Simulation summary

Compound & Symmetry & Functional & Remark & Result \\
\hline
orthorhombic ZnSiN2 & Pna21 & DFT (r2SCAN) & no self-trapped carrier was found & self-trapping energy of the electron polaron 0.00 eV \\
Na$_{2}$O$_{6}$TiU & P2$_{1}$/c, No. 14 & DFT (r2SCAN) & - & self-trapping energy of the electron polaron 0.78 eV; electron polaron level below the CBM 1.51 eV \\
O$_{7}$TiV$_{2}$ & Pa$\bar{3}$, No. 205 & DFT (r2SCAN) & no self-trapped carrier was found & self-trapping energy of the electron polaron 0.00 eV \\
N$_{2}$NbO$_{2}$Ta & C2/m, No. 12 & DFT (r2SCAN) & no self-trapped carrier was found & self-trapping energy of the electron polaron 0.00 eV; energy gain from electron self-localization on a metal or metalloid atom 0.00 eV \\
Bi$_{2}$S$_{2}$Se & Pnma, No. 62 & r2SCAN+rVV10 & no self-trapped carrier was found & self-trapping energy of the electron polaron 0.00 eV; energy gain from electron self-localization on a metal or metalloid atom 0.00 eV \\
ThOTe & P4/nmm & r2SCAN+rVV10 & no self-trapped carrier was found & self-trapping energy of the electron polaron 0.00 eV; energy gain from electron self-localization on a metal or metalloid atom 0.00 eV \\
HfMgO$_{3}$ & R$\bar{3}$, No. 148 & DFT (r2SCAN) & - & self-trapping energy of the electron polaron 0.70 eV; electron polaron level below the CBM 2.00 eV; energy gain from electron self-localization on a metal or metalloid atom 0.70 eV \\
TaNbO4 & I41 & DFT (r2SCAN) & no self-trapped carrier was found & self-trapping energy of the electron polaron 0.00 eV \\
LiNbO2 & P63/mmc & DFT (r2SCAN) & no self-trapped carrier was found & self-trapping energy of the electron polaron 0.00 eV; energy gain from electron self-localization on a metal or metalloid atom 0.00 eV \\
O$_{4}$RaSc$_{2}$ & Pnma, No. 62 & DFT (r2SCAN) & no self-trapped carrier was found & self-trapping energy of the electron polaron 0.00 eV \\
SrCaTi2O6 & Pmc21 & DFT (r2SCAN) & no self-trapped carrier was found & self-trapping energy of the electron polaron 0.00 eV; energy gain from electron self-localization on a metal or metalloid atom 0.00 eV \\
O$_{9}$V$_{3}$Y & C222$_{1}$, No. 20 & DFT (r2SCAN) & - & self-trapping energy of the electron polaron 0.59 eV; electron polaron level below the CBM 1.50 eV \\
Li$_{6}$O$_{6}$Te & R$\bar{3}$, No. 148 & DFT (r2SCAN) & - & self-trapping energy of the electron polaron 0.79 eV; electron polaron level below the CBM 2.37 eV; energy gain from electron self-localization on a metal or metalloid atom 0.79 eV \\
Na$_{2}$O$_{4}$SiZn & Pc, No. 7 & DFT (r2SCAN) & no self-trapped carrier was found & self-trapping energy of the electron polaron 0.00 eV \\
BiNaO$_{2}$ & C2/c, No. 15 & DFT (r2SCAN) & no self-trapped carrier was found & self-trapping energy of the electron polaron 0.00 eV; energy gain from electron self-localization on a metal or metalloid atom 0.00 eV \\
BaO$_{2}$Sr & R$\bar{3}$m, No. 166 & DFT (r2SCAN) & no self-trapped carrier was found & self-trapping energy of the electron polaron 0.00 eV; energy gain from electron self-localization on a metal or metalloid atom 0.00 eV \\